Simulation summary

rVV10 predicts that Pb2SnBr6 in R-3m has a volume of 35.2 Å³ per atom.